Simulation summary

Sn(CF3) → Sn + CF3 (gas phase) / r2SCAN-D4//ωB97X-D3(BJ) (remark: not checked against measurements; an atom's spin-orbit lowering may be too small) / bond dissociation energy D_0 2.16 eV
dissociation of SnO(OH)2 into Sn(OH)2 and O in the gas phase / r2SCAN-D4//ωB97X-D3(BJ) (remark: not checked against measurements) / bond dissociation energy D_0 2.53 eV
gas-phase dissociation Mo(NtBu)(NH2) → Mo(NtBu) + NH2 / r2SCAN-D4//ωB97X-D3(BJ) (remark: not checked against measurements; a ground state's spin is unsure) / bond dissociation energy D_0 4.29 eV
gas-phase dissociation Cu(nacnac)(NH3) → Cu(NH3) + nacnac, nacnac: N,N'-dimethyl-2,4-pentanediiminato / B2GP-PLYP-D3(BJ)//ωB97X-D3(BJ) (remark: not checked against measurements; spin-contaminated) / bond dissociation energy D_0 4.05 eV